| Formula | Case | Functional | Remark | ¹¹⁵In Fermi contact hyperfine coupling [MHz] | Principal value of A(¹¹⁵In) with the smallest magnitude [MHz] | ¹¹⁵In HFCC (intermediate-magnitude principal component) [MHz] | ¹¹⁵In hyperfine coupling tensor principal component (largest in magnitude) [MHz] |
|---|---|---|---|---|---|---|---|
| amorphous In-Zn-O with In:Zn = 1:3 | In atom (neighbours O at 2.06, 2.10, 2.12, 2.21 and 2.27 Å; nearest metal Zn at 3.09 Å; 4.78 Å from the defect) at an O vacancy (charge +1; the missing O was bonded to 1 In and 3 Zn; nearest metals In at 1.9 Å, Zn at 2.2 Å, Zn at 2.5 Å, Zn at 2.5 Å and In at 3.3 Å) | HSE06 on r2SCAN geometries | not checked against measurements; a learned potential made the glass; it may ionize in a larger cell; this method's Ga and In couplings were 30 to 70% too small in two measured radicals; the isotropic part lacks core polarization; this form is never the stable one in HSE06 | 212 | 209 | 210 | 216 |
| a-InGaZnO4 (cooling rate 3 K/ps) | In atom (neighbours O at 2.07, 2.16, 2.20 and 2.59 Å; nearest metal Zn at 3.30 Å; 2.13 Å from the defect) with the most spin in its sphere at an O vacancy holding two H (charge +1; as H2; the missing O was bonded to 1 In, 1 Ga and 1 Zn; nearest metals In at 2.1 Å, Zn at 2.4 Å, Zn at 2.9 Å, Ga at 3.0 Å and Ga at 3.2 Å) | LAK on r2SCAN geometries | not checked against measurements; a learned potential made the glass; it may ionize in a larger cell; the isotropic part lacks core polarization; this form is never the stable one in HSE06 | 6608 | 6517 | 6520 | 6786 |
| amorphous indium gallium zinc oxide with an atomic ratio of In:Ga:Zn = 1:2:1 | In atom (neighbours O at 2.11, 2.12, 2.16, 2.16 and 2.21 Å; nearest metal Zn at 3.12 Å; 3.65 Å from the defect) at an O vacancy holding one H (charge 0; as H on metal; the missing O was bonded to 3 In and 1 Ga; nearest metals Ga at 2.2 Å, In at 2.4 Å, In at 2.5 Å, In at 2.6 Å and Zn at 3.1 Å) | HSE06 on r2SCAN geometries | not checked against measurements; a learned potential made the glass; it may ionize in a larger cell; this method's Ga and In couplings were 30 to 70% too small in two measured radicals; the isotropic part lacks core polarization; this form is never the stable one in HSE06 | 67.8 | 66.9 | 67.4 | 69.1 |
| amorphous indium gallium zinc oxide with an atomic ratio of In:Ga:Zn = 1:1:2 | In atom (neighbours O at 2.07, 2.09, 2.10 and 2.18 Å; nearest metal Zn at 3.00 Å; 2.02 Å from the defect) at an O vacancy (charge +1; the missing O was bonded to 1 In, 1 Ga and 1 Zn; nearest metals Ga at 1.6 Å, In at 2.0 Å, Zn at 2.4 Å, Zn at 3.2 Å and Zn at 3.3 Å) | DFT-r2SCAN | not checked against measurements; a learned potential made the glass; this method's Ga and In couplings were 30 to 70% too small in two measured radicals; the isotropic part lacks core polarization; this form is never the stable one in HSE06 | 665 | 634 | 641 | 721 |
| amorphous indium gallium zinc oxide with an atomic ratio of In:Ga:Zn = 2:3:1 | In atom (neighbours O at 2.11, 2.12, 2.16, 2.16 and 2.21 Å; nearest metal Ga at 3.02 Å; 2.36 Å from the defect) at an O vacancy holding two H (charge +1; as H2; the missing O was bonded to 1 In, 2 Ga and 1 Zn; nearest metals Ga at 2.1 Å, Ga at 2.3 Å, In at 2.4 Å, Zn at 2.8 Å and Ga at 3.4 Å) | DFT-r2SCAN | not checked against measurements; a learned potential made the glass; this method's Ga and In couplings were 30 to 70% too small in two measured radicals; the isotropic part lacks core polarization; this form is never the stable one in HSE06 | 492 | 471 | 472 | 534 |
| amorphous indium gallium zinc oxide with an atomic ratio of In:Ga:Zn = 2:1:1 | In atom (neighbours O at 2.07, 2.08, 2.12 and 2.25 Å; nearest metal Ga at 2.96 Å; 2.14 Å from the defect) with the most spin in its sphere at an O vacancy (charge +1; the missing O was bonded to 2 In and 1 Ga; nearest metals Ga at 1.8 Å, In at 2.1 Å, In at 2.4 Å, In at 2.8 Å and Ga at 3.4 Å) | DFT-r2SCAN | not checked against measurements; a learned potential made the glass; this method's Ga and In couplings were 30 to 70% too small in two measured radicals; the isotropic part lacks core polarization; this form is never the stable one in HSE06 | 1931 | 1860 | 1864 | 2070 |
| amorphous In-Ga-Zn oxide (In:Ga:Zn = 1:3:2) | In atom (neighbours O at 2.05, 2.10, 2.11, 2.24 and 2.27 Å; nearest metal Ga at 3.03 Å; 4.26 Å from the defect) at an O vacancy (charge +1; the missing O was bonded to 1 In and 2 Zn; nearest metals In at 2.0 Å, Zn at 2.0 Å, Zn at 2.5 Å, In at 3.4 Å and In at 3.4 Å) | HSE06 on r2SCAN geometries | not checked against measurements; a learned potential made the glass; this method's Ga and In couplings were 30 to 70% too small in two measured radicals; the isotropic part lacks core polarization; this form is never the stable one in HSE06 | 43.0 | 42.5 | 42.9 | 43.6 |
| amorphous In-Ga-O with In:Ga = 3:1 | In atom (neighbours O at 2.07, 2.16, 2.18, 2.31 and 2.37 Å; nearest metal In at 3.23 Å; 2.38 Å from the defect) at an O vacancy (charge +1; the missing O was bonded to 4 In; nearest metals In at 2.2 Å, In at 2.3 Å, In at 2.3 Å, In at 2.4 Å and In at 3.6 Å) | HSE06 on r2SCAN geometries | not checked against measurements; a learned potential made the glass; it may ionize in a larger cell; this method's Ga and In couplings were 30 to 70% too small in two measured radicals; the isotropic part lacks core polarization; this form is never the stable one in HSE06 | 402 | 389 | 389 | 429 |
| amorphous indium gallium zinc oxide with an atomic ratio of In:Ga:Zn = 3:1:1 | In atom (neighbours O at 2.02, 2.05, 2.09 and 2.14 Å; nearest metal In at 3.14 Å; 2.15 Å from the defect) at an O vacancy (charge +1; the missing O was bonded to 4 In; nearest metals In at 2.2 Å, In at 2.2 Å, In at 2.3 Å, In at 2.3 Å and Ga at 3.8 Å) | LAK on r2SCAN geometries | not checked against measurements; a learned potential made the glass; it may ionize in a larger cell; the isotropic part lacks core polarization; this form is never the stable one in HSE06 | 59.0 | 53.0 | 53.0 | 70.0 |
| amorphous In-Zn-O with In:Zn = 1:1 | In atom (neighbours O at 2.04, 2.11, 2.12, 2.27 and 2.40 Å; nearest metal Zn at 3.27 Å; 5.8 Å from the defect) at an O vacancy (charge +1; the missing O was bonded to 1 In and 3 Zn; nearest metals In at 1.8 Å, Zn at 1.9 Å, Zn at 2.2 Å, Zn at 2.6 Å and Zn at 3.3 Å) | HSE06 on r2SCAN geometries | not checked against measurements; a learned potential made the glass; it may ionize in a larger cell; this method's Ga and In couplings were 30 to 70% too small in two measured radicals; the isotropic part lacks core polarization; this form is never the stable one in HSE06 | 57.5 | 56.6 | 56.7 | 59.2 |
| amorphous indium gallium zinc oxide with an atomic ratio of In:Ga:Zn = 4:2:3 | In atom (neighbours O at 2.07, 2.09, 2.14, 2.24 and 2.28 Å; nearest metal In at 3.23 Å; 2.23 Å from the defect) at an O vacancy holding one H (charge 0; as H on metal; the missing O was bonded to 1 In, 1 Ga and 2 Zn; nearest metals In at 1.7 Å, In at 2.2 Å, In at 2.3 Å, Zn at 2.9 Å and Ga at 3.4 Å) | LAK on r2SCAN geometries | not checked against measurements; a learned potential made the glass; the isotropic part lacks core polarization; this form is never the stable one in HSE06 | -1.9 | -11.7 | -13.6 | 19.6 |
| amorphous indium gallium zinc oxide with an atomic ratio of In:Ga:Zn = 4:1:1 | In atom (neighbours O at 2.17, 2.19, 2.19, 2.27, 2.29 and 2.33 Å; nearest metal Zn at 2.89 Å; 4.27 Å from the defect) at an O vacancy (charge +1; the missing O was bonded to 3 In; nearest metals In at 1.8 Å, In at 2.3 Å, In at 2.7 Å, In at 3.8 Å and In at 3.9 Å) | LAK on r2SCAN geometries | not checked against measurements; a learned potential made the glass; it may ionize in a larger cell; the isotropic part lacks core polarization; this form is never the stable one in HSE06 | 216 | 214 | 215 | 219 |
| amorphous In-Zn-O with In:Zn = 5:1 | In atom (neighbours O at 2.01, 2.19, 2.19, 2.20 and 2.47 Å; H at 1.95 Å; nearest metal Zn at 2.96 Å; 1.95 Å from the defect) at an O vacancy holding two H (charge +1; as two H on metals; the missing O was bonded to 4 In and 1 Zn; nearest metals Zn at 1.9 Å, In at 2.4 Å, In at 2.6 Å, In at 2.8 Å and In at 2.8 Å) | HSE06 on r2SCAN geometries | a learned potential made the glass; the structure isn't a minimum in HSE06; this method's Ga and In couplings were 30 to 70% too small in two measured radicals; the isotropic part lacks core polarization; this form is never the stable one in HSE06 | 266 | 240 | 242 | 316 |
| amorphous In-Ga-Zn oxide (In:Ga:Zn = 2:1:2) | In atom (neighbours O at 2.16, 2.20, 2.21 and 2.21 Å; nearest metal Zn at 3.07 Å; 1.97 Å from the defect) with the most spin in its sphere at an O vacancy (charge +1; the missing O was bonded to 3 In and 1 Zn; nearest metals In at 2.0 Å, Zn at 2.1 Å, In at 2.2 Å, In at 2.6 Å and Zn at 3.6 Å) | HSE06 on r2SCAN geometries | not checked against measurements; a learned potential made the glass; this method's Ga and In couplings were 30 to 70% too small in two measured radicals; the isotropic part lacks core polarization; this form is never the stable one in HSE06 | 3755 | 3661 | 3663 | 3942 |
| amorphous In-Ga-O with In:Ga = 1:2 | In atom (neighbours O at 2.11, 2.12, 2.16, 2.22 and 2.29 Å; nearest metal In at 3.28 Å; 5.09 Å from the defect) at an O vacancy (charge +1; the missing O was bonded to 2 In and 1 Ga; nearest metals Ga at 1.9 Å, In at 2.7 Å, Ga at 3.0 Å, Ga at 3.2 Å and In at 3.2 Å) | DFT-r2SCAN | not checked against measurements; a learned potential made the glass; it may ionize in a larger cell; this method's Ga and In couplings were 30 to 70% too small in two measured radicals; the isotropic part lacks core polarization; this form is never the stable one in HSE06 | 206 | 204 | 205 | 207 |
| amorphous In-Ga-Zn oxide (In:Ga:Zn = 2:1:3) | In atom (neighbours O at 2.05, 2.08 and 2.20 Å; nearest metal Zn at 3.00 Å; 1.89 Å from the defect) with the most spin in its sphere at an O vacancy (charge +1; the missing O was bonded to 2 In and 2 Zn; nearest metals In at 1.9 Å, Zn at 2.1 Å, In at 2.4 Å, Zn at 2.5 Å and Zn at 3.5 Å) | HSE06 on r2SCAN geometries | not checked against measurements; a learned potential made the glass; this method's Ga and In couplings were 30 to 70% too small in two measured radicals; the isotropic part lacks core polarization; this form is never the stable one in HSE06 | 3296 | 3198 | 3201 | 3488 |
| amorphous In-Zn-O with In:Zn = 1:2 | In atom (neighbours O at 2.09, 2.09, 2.09, 2.16 and 2.29 Å; nearest metal In at 3.22 Å; 3.16 Å from the defect) at an O vacancy holding one H (charge 0; as H on metal; the missing O was bonded to 1 In and 2 Zn; nearest metals Zn at 1.8 Å, Zn at 2.0 Å, In at 2.1 Å, In at 3.2 Å and Zn at 3.3 Å) | DFT-r2SCAN | not checked against measurements; a learned potential made the glass; it may ionize in a larger cell; this method's Ga and In couplings were 30 to 70% too small in two measured radicals; the isotropic part lacks core polarization; this form is never the stable one in HSE06 | 147 | 144 | 144 | 153 |
| amorphous indium gallium zinc oxide with an atomic ratio of In:Ga:Zn = 5:1:3 | In atom (neighbours O at 2.11, 2.17, 2.17, 2.18, 2.29 and 2.32 Å; nearest metal Zn at 3.25 Å; 5.1 Å from the defect) at an O vacancy (charge +1; the missing O was bonded to 3 In and 1 Zn; nearest metals In at 1.9 Å, In at 2.1 Å, In at 2.7 Å, Zn at 2.7 Å and In at 3.6 Å) | DFT-r2SCAN | not checked against measurements; a learned potential made the glass; it may ionize in a larger cell; this method's Ga and In couplings were 30 to 70% too small in two measured radicals; the isotropic part lacks core polarization; this form is never the stable one in HSE06 | 77.1 | 75.0 | 75.2 | 81.2 |
| amorphous In-Ga-O with In:Ga = 2:1 | In atom (neighbours O at 2.09, 2.14, 2.18, 2.26 and 2.31 Å; nearest metal Ga at 3.18 Å; 2.24 Å from the defect) at an O vacancy (charge +1; the missing O was bonded to 2 In and 1 Ga; nearest metals Ga at 1.8 Å, In at 2.2 Å, In at 2.6 Å, In at 3.2 Å and In at 3.4 Å) | HSE06 on r2SCAN geometries | not checked against measurements; a learned potential made the glass; it may ionize in a larger cell; this method's Ga and In couplings were 30 to 70% too small in two measured radicals; the isotropic part lacks core polarization; this form is never the stable one in HSE06 | 878 | 847 | 850 | 937 |
| amorphous indium gallium zinc oxide with an atomic ratio of In:Ga:Zn = 5:1:6 | In atom (neighbours O at 2.05, 2.07 and 2.12 Å; nearest metal Zn at 2.73 Å; 1.63 Å from the defect) with the most spin in its sphere at an O vacancy (charge +1; the missing O was bonded to 1 In and 3 Zn; nearest metals In at 1.6 Å, Zn at 2.0 Å, Zn at 2.2 Å, Zn at 2.6 Å and Zn at 3.0 Å) | LAK on r2SCAN geometries | not checked against measurements; a learned potential made the glass; the isotropic part lacks core polarization; this form is never the stable one in HSE06 | 2815 | 2713 | 2719 | 3012 |
| amorphous In-Ga oxide (In:Ga = 1:5) | In atom (neighbours O at 2.08, 2.10, 2.11, 2.23, 2.24 and 2.33 Å; nearest metal Ga at 2.96 Å; 3.99 Å from the defect) at an O vacancy holding one H (charge 0; as H on metal; the missing O was bonded to 3 Ga; nearest metals Ga at 1.6 Å, Ga at 1.9 Å, Ga at 2.3 Å, Ga at 3.4 Å and Ga at 3.6 Å) | DFT-r2SCAN | not checked against measurements; a learned potential made the glass; this method's Ga and In couplings were 30 to 70% too small in two measured radicals; the isotropic part lacks core polarization; this form is never the stable one in HSE06 | 32.6 | 32.1 | 32.4 | 33.1 |
| amorphous In-Ga-Zn oxide (In:Ga:Zn = 3:2:1) | In atom (neighbours O at 2.08, 2.10, 2.17, 2.18 and 2.29 Å; nearest metal In at 3.20 Å; 2.25 Å from the defect) at an O vacancy (charge +1; the missing O was bonded to 3 In and 1 Ga; nearest metals Ga at 1.8 Å, In at 2.3 Å, In at 2.6 Å, In at 2.7 Å and In at 3.7 Å) | LAK on r2SCAN geometries | not checked against measurements; a learned potential made the glass; the isotropic part lacks core polarization; this form is never the stable one in HSE06 | 475 | 454 | 456 | 514 |